DFT results

DFT (r2SCAN) gives Sr3TaO6 (space group P21/c) a ρ × λ (worst axis) of 199 ×10⁻¹⁶ Ω m² and a transport spin polarization of -100 %.

DFT (r2SCAN) gives Zn9Pd2Ca3 (space group #71) a ρ × λ (worst axis) of 20.9 ×10⁻¹⁶ Ω m².

DFT (r2SCAN) predicts that BaCaAg2Zn2 (space group P-3m1) has a ρ × λ (worst axis) of 40.0 ×10⁻¹⁶ Ω m².

DFT (r2SCAN) predicts that Zr3Bi (space group I-4) has a ρ × λ (worst axis) of 64.5 ×10⁻¹⁶ Ω m².

DFT (r2SCAN) predicts that Sr2Pd3Ga4Al (space group P-4m2) has a ρ × λ (worst axis) of 29.3 ×10⁻¹⁶ Ω m².

DFT (r2SCAN) gives Cu9Mg2Dy (space group #194) a ρ × λ (worst axis) of 21.2 ×10⁻¹⁶ Ω m².

DFT (r2SCAN) predicts that Ag5In (space group Amm2) has a ρ × λ (worst axis) of 14.3 ×10⁻¹⁶ Ω m².

DFT (r2SCAN) gives Hf4RhCu3 (space group Pmmm) a ρ × λ (worst axis) of 31.0 ×10⁻¹⁶ Ω m².

DFT (r2SCAN) gives AuAg5Ca6 (space group #65) a ρ × λ (worst axis) of 10.7 ×10⁻¹⁶ Ω m².

DFT (r2SCAN) predicts that InNiSc2 (space group #123) has a ρ × λ (worst axis) of 14.7 ×10⁻¹⁶ Ω m².

DFT (r2SCAN) gives Zn11Nd3 (space group #71) a ρ × λ (worst axis) of 31.9 ×10⁻¹⁶ Ω m².

DFT (r2SCAN) gives Y6N3SeS2 (space group #12) a ρ × λ (worst axis) of 25.9 ×10⁻¹⁶ Ω m².

DFT (r2SCAN) gives Ba3Al (space group Pnma) a ρ × λ (worst axis) of 230 ×10⁻¹⁶ Ω m² and a transport spin polarization of -89 %.

r2SCAN+rVV10 predicts that In2CaSb (space group #123) has a ρ × λ (worst axis) of 14.7 ×10⁻¹⁶ Ω m².

DFT (r2SCAN) predicts that HfAs2 (hafnium diarsenide) (space group #140) has a ρ × λ (worst axis) of 47.5 ×10⁻¹⁶ Ω m².

DFT (r2SCAN) gives Al4Zn3AuLa2 (space group #115) a ρ × λ (worst axis) of 20.7 ×10⁻¹⁶ Ω m².